| formula | space group | case | functional | remark | result |
|---|---|---|---|---|---|
| a-SiOₓ (x = 1.75, Si₄₀O₇₀ model) | - | reaction Si-Si + NH3 → Si-NH2 + H-Si of one molecule with one Si-Si bond, arithmetic mean across 3 typical bonds | r2SCAN+rVV10 | barely checked against measurements; the glass is a bond-switching model; probably about 0.2 eV too low, to judge by coupled cluster on molecules; many such bonds gave no path; at some sites the search may have missed a lower form | E_TS (vs. free gas + empty glass) 2.81 eV |
| subsurface interstitial H under the Rh(100) surface | - | the most weakly bound atom of an adsorbed layer of 15.5 H atoms/nm² (9 per cell), with the others left on the surface, most stable site 2.15 to 4.3 Å deep | RPBE on rescaled rev-vdW-DF2 geometries | the same calculation in rev-vdW-DF2 missed its lab check on pure metals | ΔE relative to on-surface H 0.50 eV |
| CaMgSi₂O₆ in the amorphous state | - | reaction Ca-O + HF → Ca-F + H-O of one molecule with one Ca-O bond, single typical site, bond length 2.43 Å, first shell of target Ca: 7 O, of leaving O: 1 Si and 3 Ca, angles to the bond at O: 105°, 110°, 117° | PBE0-D3(BJ) on r2SCAN+rVV10 geometries | the same calculation in r2SCAN+rVV10 missed its lab check on reaction energies; a learned potential made the glass; other bonds change too; the search is unsure in glasses with a metal | overall reaction energy from the free gas molecule and guest-free glass to the product (negative if downhill) -0.10 eV |
| amorphous GaZnO_x (Ga/Zn = 5/1) | - | O atom (neighbours Ga at 1.86 Å (which has 4 O), Ga at 1.90 Å (3 O), Ga at 1.92 Å (5 O); 3.07 Å from the defect) at an O vacancy holding one H (charge 0; as H on metal; the missing O was bonded to 3 Ga and 1 Zn; nearest metals Ga at 1.6 Å, Ga at 1.9 Å, Ga at 2.0 Å, Zn at 2.6 Å and Ga at 3.5 Å) | HSE06 on r2SCAN geometries | a learned potential made the glass; this form is never the stable one in HSE06 | s-orbital spin population in the atom's PAW sphere 0.007 electrons; p-electron spin moment of the atom within its PAW sphere 0.069 electrons |
| amorphous In-Ga-Zn oxide (In:Ga:Zn = 2:1:1) | - | O atom (bonded to 3 Ga; 3.27 Å from the defect) at an O vacancy holding one H (charge -1; as H on metal; the missing O was bonded to 1 In, 1 Ga and 1 Zn; nearest metals Zn at 1.5 Å, Ga at 1.8 Å, In at 2.0 Å, Ga at 2.7 Å and Zn at 3.5 Å) | HSE06 on r2SCAN geometries | such values missed their lab check; a learned potential made the glass; the structure isn't a minimum in HSE06; it may ionize in a larger cell; metals trap two of the electrons, and in HSE06 such forms are almost never as stable as charge +1 | ¹⁷O C_Q 4.31 MHz |
| hafnium diboride | P6/mmm | Be diffusing by the vacancy mechanism, occupying the Hf lattice site, associated with a missing Hf atom | optB86b-vdW on r2SCAN geometries | not checked against measurements; activation energies built on it missed their lab check | activation energy for migration within the (001) plane 4.81 eV; highest saddle-point energy for solute jumps, relative to the most stable solute–vacancy pair 4.81 eV |
| tetragonal P4mm BaTiO₃(001) ferroelectric capacitor with Pt(001) electrodes under short-circuit boundary conditions | - | 17 cation layers with TiO₂ termination, fcc Pt coherently strained to the film in-plane, ideal abrupt interfaces, single domain, full Al substitution of the outermost cation plane at the top interface, polarization pointing to the top interface, plane 1 at the bottom interface | r2SCAN+rVV10 | not checked against measurements | cation–anion polar displacement along the film normal in cation plane 1 0.03 Å; cation–anion polar displacement along the film normal in cation plane 2 0.10 Å; cation–anion polar displacement along the film normal in cation plane 3 0.11 Å; cation–anion polar displacement along the film normal in cation plane 4 0.10 Å; cation–anion polar displacement along the film normal in cation plane 5 0.11 Å; cation–anion polar displacement along the film normal in cation plane 6 0.09 Å |
| aluminum nitride | - | v(Al)-Zr(Al), charge -1, spin 1/2, about C1 symmetry, nucleus: N with 4 Al at 1.89 to 1.90 Å, 2.89 Å from the atom with the most spin, the lower in isotropic coupling's size of 2 such | PBEsol on HSE06 geometries | - | ¹⁴N isotropic hyperfine coupling constant 2.83 MHz; ¹⁴N anisotropic hyperfine constant b (A∥ = a + 2b) 2.02 MHz; e²Qq/h (¹⁴N) -0.05 MHz; atomic spin population (Voronoi partitioning) 0.037 electrons |